Calculated properties

1. Hf2 O7 V2 (space group C2/m): DFT (PBEsol) (remark: doubtful: the gap is so narrow that the bands may be crossed or inverted) calculated band gap 0.04 eV
2. Na1 S2 Ti1 (space group P-3m1), under an applied pressure of 5 GPa: SCAN+rVV10 calculated band gap 0.00 eV